DFT results

| compound | space group | case | method | result |
|---|---|---|---|---|
| HgLiPO4 | No. 113 | temperature: 600 K | r2SCAN+rVV10 | median speed (heat carriers along the best direction) 2.0 km/s; median lifetime (heat carriers along the best direction) 3.1 ps |
| CaGaAlSe<sub>4</sub> | #125 | 300 K | r2SCAN+rVV10 | median speed (heat carriers along the worst direction) 1.6 km/s; median lifetime (heat carriers along the worst direction) 8.1 ps |
| BaZnTe2O7 | Ama2 | at 300 K | r2SCAN meta-GGA | median speed (heat carriers along the best direction) 2.1 km/s; median lifetime (heat carriers along the best direction) 7.5 ps |
| ZrPO<sub>4</sub> | #8 | 300 K | r2SCAN meta-GGA | median speed (heat carriers along the worst direction) 2.1 km/s; median lifetime (heat carriers along the worst direction) 12 ps |